ligand-exchange intermediate for HfI₄(g) + Ga(CH₃)₃(g) → Hf(CH₃)I₃(g) + Ga(CH₃)₂I(g), spin singlet, new bonds made and old ones not yet broken, off-path by ωB97X-D3(BJ) -> Ga–I separation for the bond created by the reaction 2.68 Å, Mayer bond order of the Ga–I bond formed in the reaction 0.53